MgZnSeS in P1, in the unit cell of MgCdSeS
functional: PBEsol
calculated band gap: 1.33 eV

TaPd in P4/nmm, +1.5% isotropic strain within the (001) plane
functional: HISS
remark: without LO-TO splitting
highest Γ-point phonon frequency: 205 cm^-1